Calculated properties

We ran RPBE on grain-boundary Sb in bcc Mo, S3 (111)[1-10] symmetric tilt boundary (0.69 nm² per solute atom) (remark: only its sign in r2SCAN was checked against measurements) and found that its Rice-Wang change in the work of separation per solute atom (negative if embrittling) (solute left where the cleavage finds it) is -1.83 eV.

When wurtzite-structure AlN with 6.25% cation-site occupancy by silicon and 2.08% charge-compensating metal-site vacancies ((0001) film, -3% biaxial strain, one Al44Si3N48 SQS, lowest-barrier unconstrained switching path found, 48 f.u.) is calculated with r2SCAN (remark: not checked against measurements), the switching barrier is 76.2 meV per formula unit.

We ran ωB97M-V//ωB97X-D3(BJ) on the formation of Co(CH2CHCH2)(C2H5)I(CO)2 from Co(CH2CHCH2)(CO)2 and CH3CH2I by gas-phase oxidative addition (remark: this method missed its lab check on transition metals' reaction enthalpies; the path may end in a higher isomer of the product) and found that its reaction enthalpy at 298 K is -48.2 kJ/mol, its Gibbs energy of reaction at 100 °C and 1 bar is 24.2 kJ/mol, its Gibbs energy of reaction at 200 °C and 1 bar is 43.6 kJ/mol, its Gibbs energy of reaction at 300 °C and 1 bar is 62.9 kJ/mol and its Gibbs energy of reaction at 400 °C and 1 bar is 81.9 kJ/mol.

When an ordered monolayer of the carboxylic acid C7HF5O2 (R-COOH → RCOO* + ½ H2, R = pentafluorophenyl) on clean W(110) single-crystal surface (3.54 × 10¹⁴ molecules/cm², 2 per cell) is calculated with r2SCAN+rVV10 on rev-vdW-DF2 geometries (remark: not checked against measurements), the work function of the uncoated surface is 5.03 eV.

When an orthorhombic (Pca2_1) HfO2(001) ferroelectric capacitor with Mo(110) electrodes at zero bias (8 cation planes thick, bcc Mo strained to fit the film, abrupt single-domain model, polarization counted from cubic fluorite, with 1/2 O removed and 1/2 N added for each outermost cation at its top interface, polarized toward the top interface, at the interface that the polarization points toward) is calculated with r2SCAN+rVV10 (remark: not checked against measurements; the film reconstructed here), the distance from the film's outermost cations to the electrode's first plane is 2.49 Å, the buckling of the electrode's first plane is 0.55 Å, the Bader charge of the nearer half of the electrode is 1.73 e/nm², the mean Bader charge of the film's outermost N is -1.52 e, the mean Bader charge of the film's outermost O is -1.27 e and the greatest height of the film's N beyond its outermost cations is 1.31 Å.

When an In atom (bonded to 5 O; 3.59 Å from the defect) at an O vacancy with one H 2.6 Å away (charge -1; as H on metal; the missing O was bonded to 3 In and 1 Zn; the metals nearest to the vacant site are In at 1.8 Å, Zn at 2.3 Å, In at 2.3 Å, In at 2.6 Å and Zn at 2.8 Å) in amorphous multicomponent oxide with In, Ga and Zn cations in a mole ratio of 2:1:3 is calculated with LAK on r2SCAN geometries (remark: such values missed their lab check, which had only other elements; a learned potential made the glass; it may ionize in a larger cell; metals trap two of the electrons, and in HSE06 such forms are almost never as stable as charge +1), the quadrupole coupling C_Q of ¹¹⁵In is 220 MHz.

When a single Ag adatom at an A step (with a square microfacet) of Zn(0001) is calculated with transition-state theory on RPBE with r2SCAN+rVV10's prefactor (remark: the same calculation in r2SCAN+rVV10 missed its lab check on barriers; the prefactor is assumed, and may be tenfold off; only a scale, as the barrier is under 3 kT), the rate per path of descending the step by exchange (25 °C) is 6.1e+11 s⁻¹, the rate per path of descending the step by exchange (100 °C) is 7.1e+11 s⁻¹, the rate per path of descending the step by exchange (250 °C) is 8.5e+11 s⁻¹ and the rate per path of descending the step by exchange (400 °C) is 9.4e+11 s⁻¹.

We ran r2SCAN ΔSCF on an O atom (of a hydroxyl; neighbours Ga at 2.10 Å (which has 5 O), In at 2.19 Å (6 O), In at 2.28 Å (6 O); H at 0.975 Å; 0.98 Å from the defect) at interstitial H (charge +1; as a hydroxyl; nearest metals In at 2.5 Å, Ga at 2.7 Å, In at 2.7 Å, In at 2.8 Å and Ga at 2.9 Å) in amorphous In-Ga mixed oxide with a molar In-to-Ga ratio of 1:1 (remark: a learned potential made the glass; without the cell's charged background, about 0.2 eV higher per unit of positive charge) and found that its core-level O 1s binding-energy shift (relative to its element's mean in the defect-free film) is 1.31 eV.

When a surface O atom (bonded to 3 Ga; 0.1 Å above the adsorbate-free surface's top heavy atom) beside intact adsorbed acetylacetone (enol) on pristine β-Ga2O3(010) (adsorbate coverage of 0.73 per nm²) is calculated with r2SCAN+rVV10 (remark: the surface is metastable, as it has a lower form; at best metastable, as a reacted form is lower; a bond of the surface opens), the shortest bond length O-Ga is 1.78 Å and the longest bond length O-Ga is 2.04 Å.

When the N–vacancy complex (N_C–V_Si) in 4H-SiC (hk pair with h on the C sublattice and k on the Si sublattice, net magnetic moment 1 μB when the charge is 0 and 2 μB when it is -1) is calculated with r2SCAN (remark: may be a broken-symmetry spin state; this method missed its lab check), the transition level above valence band (0/-1) is 1.03 eV and the transition level below conduction band (0/-1) is 1.57 eV.

We ran a mean-field microkinetic model on rev-vdW-DF2 (worse than guessing on published processes) on thermal atomic layer deposition of copper on the Cu(111) surface using [Cu(iPr-amd)]2 followed by (CH3)3CNH2 (doses: 10 Pa for 2 s then 100 Pa for 10 s, with 5 s purges, iPr-amd: N,N'-diisopropylacetamidinate) (remark: this model missed its lab check; the precursor already loosens a ligand as it lands; the model has no sink for the precursor's carbon, so any that stays limits growth; unlimited, CVD-like growth from an endless supply of gas) and found that its net Cu growth per cycle (100 °C) is 8.5 atoms/nm², its net Cu growth per cycle (200 °C) is 250 atoms/nm² and its net Cu growth per cycle (300 °C) is 4300 atoms/nm².

We ran HSE06 on a Si dangling bond (backed by three C) with Sb in place of the Si near the interface of nitrided SiO2 on the polar faces of 4H-SiC (interface 1, nitrided SiO2 against the Si face ((0001)) of 4H-SiC, 0.7 Å into the 4H-SiC) (remark: one site in one model) and found that its net spin moment (charge state +2) is 0.00 μB, its length of the Sb atom's shortest bond, to C (charge state +2) is 2.052 Å and its intrinsic atomic orbital (IAO) charge of the Sb atom (charge state +2) is 1.38 e.

When the As–B complex (As_Ga–B_Ga) in cubic GaAs (charge +1, Cs symmetry, local vibrational mode: the highest of 3) is calculated with r2SCAN, the harmonic wavenumber is 501 cm-1, the harmonic wavenumber (64-site cell, one k-point) is 516 cm-1 and the harmonic wavenumber (¹⁰B in place of ¹¹B at the defect's B) is 523 cm-1.

We ran r2SCAN on CoSi2 (Fm-3m) (C1 fluorite lattice, fully relaxed shear along [11-2] on the (111) plane) (remark: not checked against measurements; approximate; only a few wavevectors were tested) and found that its true stress at the first instability (an elastic one) is 16.6 GPa and its engineering shear strain at the first instability is 20.2 %.

When Nb at the Si position (Nb_Si) in zircon-type HfSiO4 is calculated with r2SCAN with HSE06 band edges (remark: such peaks were too low in GaN; this method missed its lab check on levels), the emission peak if radiative (hole capture at charge 0) is 3.72 eV.

When NH3-assisted hydrolysis of the Si–Ge bond in the SiGe cluster model Si(GeH3)2(OH)-GeH3 in aqueous solution (adduct-free direct pathway, 1 M etchant, 3 added explicit waters) is calculated with ωB97M-V/C-PCM//B3LYP-D4 (remark: this method missed its lab check; ωB97M-V's barriers for Ge and SiGe are far above those from measured etch rates), the Gibbs energy barrier at 25 °C (largest rise from the reactants or any minimum reached first) is 54.2 kJ/mol and the log10 of the Eyring rate per bond in s⁻¹ (25 °C, 1 mol/L of etchant) is 3.3.

When an intermediate of the gas-phase ligand exchange Sc(Me-amd)3 + BH3 → ScH(Me-amd)2 + BH2N(C(CH3)(NCH3))(CH3) (singlet, with both the old and the new bonds; Me-amd: N,N'-dimethylacetamidinate) is calculated with ωB97X-D3(BJ), the entropy at 298 K and 1 bar relative to the separated reactants is -173.5 J/(mol K), the Sc-B distance (additional bond between the two reactants) is 2.56 Å, the Sc-B Mayer bond order (additional bond between the two reactants) is 0.27, the Sc-H distance (additional bond between the two reactants) is 2.16 Å, the Sc-H Mayer bond order (additional bond between the two reactants) is 0.18 and the total Hirshfeld charge on the first reactant's atoms is 0.25 e.

When a Bi monomer on Rh(100) is calculated with transition-state theory on r2SCAN+rVV10 (remark: this method missed its lab check on barriers; the program warned about an electronic state), the rate per path of hopping in the easiest direction (25 °C) is 0.0010 s⁻¹, the rate per path of hopping in the easiest direction (100 °C) is 1.2 s⁻¹, the rate per path of hopping in the easiest direction (250 °C) is 3700 s⁻¹ and the rate per path of hopping in the easiest direction (400 °C) is 320000 s⁻¹.

We ran r2SCAN on cleavage fracture on (001) planes in TiO2 (I41/amd) (anatase polymorph, O/O terminations, fracture plane between atomic planes 1.58 Å apart) (remark: on a k-mesh that may miss the band edges) and found that its calculated band gap (at a rigid opening of 0.15 Å) is 2.43 eV, its calculated band gap (at a rigid opening of 0.3 Å) is 2.28 eV, its calculated band gap (at a rigid opening of 0.36 Å) is 2.24 eV, its calculated band gap (at a rigid opening of 0.45 Å) is 2.17 eV, its calculated band gap (at a rigid opening of 0.6 Å) is 2.09 eV and its calculated band gap (at a rigid opening of 0.8 Å) is 2.02 eV.

When an N dangling bond (backed by two Ga and one Al) (charge +1; 0.6 Å into the Al0.25Ga0.75N from the interface at the N face (000-1) of Al0.25Ga0.75N; nearest its centre are N at 0.0 Å, Si at 1.8 Å and Al at 1.9 Å) in a stack of Si3N4/Al0.25Ga0.75N stack with interfaces on the polar Al0.25Ga0.75N faces is calculated with PBEsol on HSE06 geometries (remark: atoms' shifts narrowly missed their lab check; one small model of the interface; the defect has rebonded away from its first site), the initial-state N 1s binding-energy shift caused by the defect (one atom 2.9 Å from the defect's centre) is 0.15 eV, the initial-state N 1s binding-energy shift caused by the defect (one atom 3.1 Å from the defect's centre, the 3rd highest in value of 3 sorts there) is 0.32 eV, the initial-state N 1s binding-energy shift caused by the defect (one atom 3.1 Å from the defect's centre, the 2nd highest in value of 3 sorts there) is 0.45 eV, the initial-state N 1s binding-energy shift caused by the defect (one atom 3.1 Å from the defect's centre, the highest in value of 3 sorts there) is 3.05 eV, the initial-state N 1s binding-energy shift caused by the defect (one atom 3.2 Å from the defect's centre, the 3rd highest in value of 3 sorts there) is 0.11 eV and the initial-state N 1s binding-energy shift caused by the defect (one atom 3.2 Å from the defect's centre, the 2nd highest in value of 3 sorts there) is 0.23 eV.

When anion-doped polar o-Hf0.5Zr0.5O2 with 3.12% of the anion sites occupied by N and 1.56% of the O sites vacant as charge compensation (biaxially strained (0%) (111) film, single Hf16Zr16O61N2 SQS, coherent polarization reversal by exchange of the polar and nonpolar spacer layers) is calculated with r2SCAN+rVV10 (remark: this method missed its lab check; real films switch at far lower fields), the intrinsic coercive field from the path's steepest slope (forward) is 12.5 MV/cm and the intrinsic coercive field from the path's steepest slope (backward) is 8.8 MV/cm.

When Cr on Zn's site in MgZn7Se8 (F-43m) (an ordered alloy, on the 4b site with 4 Se neighbours at a mean 2.47 Å, in the growth that favours it most, with chemical potentials relative to the elements of 0 eV for Cr and -0.23 eV for Zn) is calculated with r2SCAN with HSE06 band edges (remark: not checked against measurements), the formation energy with Fermi level at valence band top (charge +2) is -0.09 eV, the formation energy with Fermi level at valence band top (charge +1) is 0.02 eV, the formation energy with Fermi level at valence band top (charge 0) is 0.86 eV, the formation energy with Fermi level at valence band top (charge -1) is 2.95 eV and the formation energy with Fermi level in mid gap is 0.86 eV.

We ran r2SCAN on an In atom (bonded to 6 O; 2.60 Å from the defect) at interstitial H (charge -1; as a hydroxyl; nearest metals In at 2.6 Å, In at 2.6 Å, Ga at 2.7 Å, In at 2.7 Å and Ga at 3.0 Å) in amorphous multicomponent oxide with In, Ga and Zn cations in a mole ratio of 3:2:1 (remark: such values missed their lab check, which had only other elements; a learned potential made the glass; it may ionize in a larger cell; metals trap two of the electrons, and in HSE06 such forms are almost never as stable as charge +1) and found that its quadrupole coupling C_Q of ¹¹⁵In is 198 MHz and its field-gradient asymmetry η is 0.67.

We ran r2SCAN on a Zn atom (bonded to 4 O; 3.77 Å from the defect) at an O vacancy (charge +2; the missing O was bonded to 2 Ga and 2 Zn; nearest metals Ga at 1.9 Å, Zn at 2.2 Å, Zn at 2.3 Å, Ga at 3.3 Å and Zn at 3.6 Å) in amorphous Ga-Zn oxide (Ga:Zn = 1:1) (remark: not checked against measurements; a learned potential made the glass; includes a lasting rearrangement of the glass; without the cell's charged background, about 0.2 eV higher per unit of positive charge; with the core hole its sign may differ) and found that its initial-state Zn 1s binding-energy shift (relative to its element's mean in the defect-free film) is 0.12 eV and its initial-state Zn 1s binding-energy shift (relative to the same atom without the defect) is 0.23 eV.